When the V_C–O complex in trigonal W2C (P-31m) (the lowest of the inequivalent C sites) is calculated with RPBE on rescaled r2SCAN geometries (remark: not checked against measurements; includes the vacancy's move to another kind of site), the common logarithm of the vacancy content per matrix atom that puts half of the O in O–vacancy complexes at 100 °C is -10.3, the common logarithm of the vacancy content per matrix atom that puts half of the O in O–vacancy complexes at 400 °C is -5.9 and the common logarithm of the vacancy content per matrix atom that puts half of the O in O–vacancy complexes at 800 °C is -3.9.